Computed values

Ru(CO)<sub>4</sub> adsorbed on H-precovered Ru(0001) with 3.9 H atoms per nm², A = 1.02 nm²
functional: rev-vdW-DF2
remark: this method missed its lab check on clean surfaces; a ligand is bound by another atom than usual; an adsorbed state may be short-lived; the search may have missed a lower arrangement of the layer
adsorption energy E<sub>ads</sub> (negative = bound): -4.12 eV

H<sub>2</sub>S on free-standing single-layer h-BN, 0.74 intact molecules per nm²
functional: HSE06-D3//r²SCAN+rVV10
remark: not checked against measurements
adsorption energy (negative if bound): -0.19 eV

atomic Cl adsorbed on Ru/Si-terminated CsCl-type RuSi(110)
functional: r²SCAN+rVV10//rev-vdW-DF2
remark: the same calculation in rev-vdW-DF2 missed its lab check
adsorption energy E<sub>ads</sub> (negative = bound): -3.07 eV
formation energy relative to HCl(g) and H<sub>2</sub>(g): -0.80 eV

benzotriazole adsorbed on amorphous SiO2 with 4.1 Si-CH3 per nm², 0.69 intact molecules per nm²
functional: ωB97M-V//r²SCAN+rVV10
remark: not checked against measurements; one small patch, and a learned potential made the glass
adsorption energy (negative if bound): -0.99 eV

SiCl4 adsorbed on GaN(0001), with OH on three in four of the top Ga atoms and H2O on the rest, coverage 0.95 per nm², intact
functional: ωB97M-V//r²SCAN+rVV10
remark: not checked against measurements; partly dissociated, with a bond stretched by over 18%; the slab has an unscreened polarization field; the surface is metastable, as it has a lower form; at best metastable, as a reacted form is lower in r2SCAN+rVV10; a bond of the surface opens
adsorption energy (negative if bound): -0.56 eV

AlMe3 adsorbed on Ge(100)-(2×1), with one OH and one H on each dimer, and every OH on the same side of the row, 0.78 intact molecules per nm²
functional: ωB97M-V//r²SCAN+rVV10
remark: not checked against measurements; counts from the monomer, though the vapour can be largely dimers; at best metastable, as a reacted form is lower in r2SCAN+rVV10
adsorption energy (negative if bound): -1.55 eV

MeOH adsorbed on hydroxylated wurtzite ZnO(10-10), with 3.0 terminal OH, 3.0 bridging OH and 3.0 H2O per nm², 0.75 intact molecules per nm²
functional: rev-vdW-DF2//r²SCAN+rVV10
remark: not checked against measurements
adsorption energy (negative if bound): -0.65 eV

ZrCl<sub>4</sub> adsorbed on the clean TiN(100) surface, 0.86 intact molecules per nm²
functional: vdW-DF2
remark: the same calculation in r2SCAN+rVV10 missed its lab check
adsorption energy (negative if bound): -2.81 eV

CH<sub>3</sub>NCH<sub>2</sub> adsorbed on the Si-terminated (112) surface of tetragonal WSi<sub>2</sub>
functional: RPBE//rev-vdW-DF2
remark: the same calculation in rev-vdW-DF2 missed its lab check; the surface itself rearranges
adsorption energy E<sub>ads</sub> (negative = bound): -0.93 eV
formation energy w.r.t. CH<sub>4</sub>(g) + NH<sub>3</sub>(g) + H<sub>2</sub>(g): 2.39 eV

AlMe2Cl adsorbed on Ir(111), with a quarter layer of O in fcc hollows (2×2), 0.98 intact molecules per nm²
functional: rev-vdW-DF2
remark: not checked against measurements; counts from the monomer, though the vapour can be largely dimers; at best metastable, as a reacted form is lower in r2SCAN+rVV10
adsorption energy (negative if bound): -1.89 eV

SF<sub>6</sub> adsorbed on OH-terminated amorphous InGaZnO<sub>4</sub> (6.9 OH nm⁻²), 0.86 intact molecules per nm²
functional: r²SCAN+rVV10
remark: not checked against measurements; one small patch, and a learned potential made the glass; the surface is metastable, as it has a lower form
adsorption energy (negative if bound): -0.41 eV

AlMe3 adsorbed on θ-TaN(0001), with a full layer of NH in the places of the next N, 1.12 intact molecules per nm²
functional: RPA@PBEsol//r²SCAN+rVV10
remark: not checked against measurements; an idealized termination; counts from the monomer, though the vapour can be largely dimers
adsorption energy (negative if bound): -0.63 eV

TiCl4 adsorbed on hydroxylated monoclinic ZrO2(-111), with 2.3 terminal OH, 2.3 bridging OH and 2.3 H2O per nm², coverage 0.75 per nm², intact
functional: ωB97M-V//r²SCAN+rVV10
remark: not checked against measurements; partly dissociated, with a bond stretched by over 18%; a bond of the surface opens
adsorption energy (negative if bound): -2.50 eV

EtI adsorbed on hydroxylated monoclinic HfO2(-111), with 2.3 terminal OH and 2.3 bridging OH per nm², 0.76 intact molecules per nm²
functional: r²SCAN+rVV10
remark: not checked against measurements
adsorption energy (negative if bound): -0.85 eV

SiI<sub>4</sub> adsorbed on the clean anatase TiO<sub>2</sub>(101) surface, 0.86 intact molecules per nm²
functional: rev-vdW-DF2//r²SCAN+rVV10
remark: not checked against measurements; at best metastable, as a reacted form is lower in r2SCAN+rVV10
adsorption energy (negative if bound): -0.85 eV

BuNH2 adsorbed on β-Si3N4(0001) with 6.0 NH2 and 6.0 NH per nm², coverage 0.67 per nm², intact
functional: HSE06-D3//r²SCAN+rVV10
remark: not checked against measurements
adsorption energy (negative if bound): -0.52 eV